{"compound": "rhombohedral Sr₃In₃SnGe₂H₃", "space_group": "R3, #146", "method": "DFT-PBEsol", "bulk modulus [GPa]": 44}
{"compound": "Lu3ScC3", "space_group": "Cc", "method": "DFT-r2SCAN", "bulk modulus [GPa]": 104}
{"compound": "trigonal ZnNbF₆", "space_group": "P312, #149", "method": "SevenNet-0 (machine-learned potential)", "bulk modulus [GPa]": 33}
{"compound": "monoclinic Cu₅AgAl₉", "space_group": "C2, #5", "method": "EAM (force field)", "bulk modulus [GPa]": 105}